We ran r2SCAN+rVV10 on the (10-13) surface plane of HfRhBi (P63mc) and found that its surface energy per unit area is 0.84 J/m^2.
We ran r2SCAN+rVV10 on the (10-13) surface of Sb4Te5 (P-3m1) (remark: perhaps lowered by a distortion) and found that its surface energy per unit area is 0.20 J/m^2.
When the (111) surface plane of BeSnP2 (I-42d) is calculated with r2SCAN (remark: may be polar), the surface energy per unit area is 1.12 J/m^2.
We ran r2SCAN on the (110) surface plane of Cu4Si (P213) and found that its surface energy per unit area is 1.43 J/m^2.
When the (102) surface plane of antimony(III) oxyfluoride (P212121) is calculated with r2SCAN+D4, the surface energy per unit area is 0.28 J/m^2.
We ran r2SCAN on the (321) surface of Ag3Ge2Si3P6 (I-43m) (remark: may be polar) and found that its surface energy per unit area is 1.07 J/m^2.
When the (111) surface plane of MnBeB3 (P2/m) (without spin polarization) is calculated with PBEsol, the surface energy per unit area is 2.82 J/m^2.
We ran r2SCAN on the (10-11) surface plane of TmSiO (P63mc) (remark: may be polar) and found that its surface energy per unit area is 1.25 J/m^2.
When the (210) surface plane of Cs4MgBi2 (I4/mcm) is calculated with r2SCAN (remark: perhaps lowered by a distortion), the surface energy per unit area is 0.10 J/m^2.
When the (111) surface of Sc6O5N (P4/mmm) is calculated with r2SCAN, the surface energy per unit area is 1.32 J/m^2.
We ran r2SCAN on the (100) surface of Pt4HgZn3 (Pmmm) (another cut) and found that its surface energy per unit area is 1.22 J/m^2.
When the (102) surface of Na2LiBe2F7 (P-421m) is calculated with r2SCAN, the surface energy per unit area is 0.44 J/m^2.
We ran r2SCAN on the (102) surface of PdPtS2 (Pmmm) (remark: may be polar) and found that its surface energy per unit area is 0.98 J/m^2.
We ran r2SCAN on the (012) surface plane of ZrTi3 (Pmmn) and found that its surface energy per unit area is 1.99 J/m^2.
When the (11-22) surface plane of lithium calcium phosphate (P63) is calculated with r2SCAN (remark: perhaps lowered by a distortion), the surface energy per unit area is 0.93 J/m^2.
We ran r2SCAN+U on the (301) surface plane of CuTcO4 (I-4) and found that its surface energy per unit area is 0.18 J/m^2.
When the (110) surface plane of BeGeN2 (I-42d) is calculated with r2SCAN, the surface energy per unit area is 2.32 J/m^2.
We ran r2SCAN on the (101) surface plane of BaPTe3 (P21/c) and found that its surface energy per unit area is 0.23 J/m^2.
We ran r2SCAN on the (010) surface plane of Tm3Mg11 (Immm) and found that its surface energy per unit area is 0.88 J/m^2.
When the (111) surface of (B3P4H16)(BF4) (Cm) is calculated with r2SCAN+rVV10, the surface energy per unit area is 0.16 J/m^2.
When the (0001) surface plane of Hg2Ta3Se6 (P3m1) is calculated with PBEsol, the surface energy per unit area is 0.06 J/m^2.
When the (110) surface plane of Sc2Zr2O (Fd-3m) is calculated with r2SCAN+rVV10, the surface energy per unit area is 1.27 J/m^2.
When the (11-20) surface plane of LaAlF6 (R-3m) is calculated with r2SCAN, the surface energy per unit area is 0.41 J/m^2.
We ran r2SCAN+U on the (100) surface plane of Ag2BiNi2V3O12 (I41/acd) (remark: may be polar) and found that its surface energy per unit area is 0.92 J/m^2.
When the (001) surface plane of NiGeO3 (Pnma) is calculated with r2SCAN+U, the surface energy per unit area is 0.42 J/m^2.
When the (001) surface of NiPd3Si4 (P21/m) (no spin) is calculated with r2SCAN, the surface energy per unit area is 1.43 J/m^2.
We ran r2SCAN on the (20-1) surface of ZnSiSbAs (Cc) and found that its surface energy per unit area is 0.68 J/m^2.
When the (101) surface plane of Ba2HgTe3 (Pnma) is calculated with r2SCAN, the surface energy per unit area is 0.34 J/m^2.
We ran r2SCAN on the (110) surface plane of Ca4LaBiTa2O12 (P1) and found that its surface energy per unit area is 1.12 J/m^2.
We ran PBEsol on the (103) surface plane of Li2In3Ge3 (I-4m2) and found that its surface energy per unit area is 0.64 J/m^2.
When the (10-10) surface plane of AlGe2Si2As (P3m1) is calculated with r2SCAN (remark: may be polar), the surface energy per unit area is 1.25 J/m^2.
When the (210) surface of TiMo2Ge (Fm-3m) is calculated with PBEsol, the surface energy per unit area is 1.82 J/m^2.